We ran DFT (r2SCAN) on monoclinic Y4Ni4Ga (C2/m) and found that its product of resistivity and electron mean free path along the least favourable axis is 25.5 ×10⁻¹⁶ Ω m².

When triclinic ReSi2O3(PO4)3 (P-1) is calculated with r²SCAN shifted to the HSE06 gap, the direct optical absorption onset E_onset at 1 μm⁻¹ is 3.80 eV, the calculated offset of the absorption onset above the band gap is 0.06 eV, the direct optical absorption onset E_onset at 10 μm⁻¹ is 4.61 eV, the direct optical absorption coefficient α at λ = 589 nm is 0.00 per μm and the maximum theoretical PV efficiency for a 0.5-micrometer-thick absorber (direct absorption only) is 0.2 %.

We ran DFT (r2SCAN) on cubic Au2Si (Fm-3m) and found that its single-crystal elastic constant C11 is 175 GPa, its single-crystal elastic constant C12 is 111 GPa and its single-crystal elastic constant C44 is 31.8 GPa.

We ran DFT (r2SCAN) on monoclinic La8Al2Ge (C2/m) and found that its width of the hyperbolic region is 0.00 eV and its ⟨ε2^inter⟩ (800–2500 nm) is 47.